Simulation summary

r2SCAN meta-GGA predicts that B2K3O12Ta3 (P-62m) has a formation enthalpy of -2.87 eV per atom.
r2SCAN meta-GGA predicts that PdAu2Bi3 (P63/mcm) has a formation enthalpy of -0.12 eV per atom.
r2SCAN meta-GGA predicts that AlCeNi2U (Cmmm) (no spin) has a formation enthalpy of -0.27 eV per atom.
DFT (PBE) gives Er3Mg2 (I4/mmm) (no spin) a formation enthalpy of -0.04 eV per atom.
DFT (PBE) gives CrVO4-type vanadium(III) phosphate a formation enthalpy of -2.21 eV per atom.
r2SCAN meta-GGA predicts that Li4NaO5Ta (C2/m) has a formation enthalpy of -2.44 eV per atom.
r2SCAN meta-GGA gives F4MoTl (C2) a formation enthalpy of -2.36 eV per atom.
r2SCAN meta-GGA gives MgO3Pt (R-3) a formation enthalpy of -1.59 eV per atom.
DFT (PBE) predicts that La3N7V2 (I4/mmm) has a formation enthalpy of -0.96 eV per atom.
r2SCAN meta-GGA predicts that CdTa2O6 (cadmium metatantalate) (Aea2) has a formation enthalpy of -2.72 eV per atom.
r2SCAN meta-GGA predicts that Ta3Ni5 (P4/mmm) has a formation enthalpy of -0.24 eV per atom.
r2SCAN meta-GGA predicts that CaInNi3Zn (P-62m) has a formation enthalpy of -0.24 eV per atom.
r2SCAN meta-GGA predicts that EuMn4Al8 (I4/mmm) has a formation enthalpy of -0.31 eV per atom.
DFT (PBE) predicts that hexagonal nickel selenide (P63/mmc) has a formation enthalpy of -0.23 eV per atom. In experiments on NiSe (phase not stated), the formation enthalpy is -74.893 kJ/mol, or -0.38811 eV/atom.
r²SCAN+rVV10 gives Mg3TeS2 (Cc) a formation enthalpy of -1.41 eV per atom.
r²SCAN+U predicts that F6K2NiPd (P4/mbm) has a formation enthalpy of -2.40 eV per atom.
r2SCAN meta-GGA gives AgBi2NaO4 (C2) a formation enthalpy of -1.13 eV per atom.
DFT (PBE) predicts that Te (tellurium) (I4/mmm) has a formation enthalpy of 0.07 eV per atom. Experiment gives Te (amorphous) a formation enthalpy of 2.7 kcal/mol (298 K).
r²SCAN+rVV10 predicts that CoMoO6Te (P21212) has a formation enthalpy of -1.60 eV per atom.
r2SCAN meta-GGA predicts that Na4GeO4 (P-1) has a formation enthalpy of -1.87 eV per atom.
r²SCAN+U predicts that ClO4PU (Cmcm) has a formation enthalpy of -2.89 eV per atom.
r2SCAN meta-GGA predicts that NaO3Ru (Pnna) has a formation enthalpy of -1.40 eV per atom.
r2SCAN meta-GGA predicts that Al2BeCuNi4 (R-3m) (no spin) has a formation enthalpy of -0.44 eV per atom.
r²SCAN+rVV10 predicts that Cl4CsMo (Cmcm) has a formation enthalpy of -1.57 eV per atom.